Simulation summary

Y3IrNi2Al3 (P-62m) was studied in SCAN, where its calculated bandgap equals 0.0 eV.
Within LDA, wurtzite CdTe (P6₃mc) (+4.5% shear strain between [11-20] and [1-100]) is found to have a strain energy per atom of 2.675 meV atom⁻¹ and a τ of 0.574 GPa.
Pb₂HfTiO₆ (Imm2) (at 4 GPa) was studied in r²SCAN, where its lowest ω_opt(Γ) (< 0 if imaginary) equals 39.74 1/cm.
Within r²SCAN, B2 TiCu (remark: doubtful: a missing or small moment may come from starting with too little spin, or none) is found to have an electronic density of states near the Fermi level (within about 0.2 eV) of 1.884 states/eV per atom and an average vF of 1.985 10⁵ m/s.
Within r²SCAN, NiSn (P6₃/mmc) is found to have a lowest ω_opt(Γ) (< 0 if imaginary) of 135.3 1/cm.
Within PBEsol, Cs₂MoOBr₅ (I4mm) is found to have an electron effective mass m* of 1.32 m₀.
Cu₂O (Pn3̄m) (+4.5% shear strain between [110] and [001]) was studied in HSE06, where its calculated bandgap equals 1.9 eV. In experiments on unstrained Cu2O (cuprite, Pn-3m), the band gap is 2.1 eV.
TiWAl (I4mm) was studied in optB88-vdW, where its elastic constant C44 equals 85.27 GPa.